Simulation summary

According to DFT-PBEsol, Hf3Zr2N5 (I4/mmm) has a DOS within ~0.4 eV of EF of 0.320 states/eV per atom.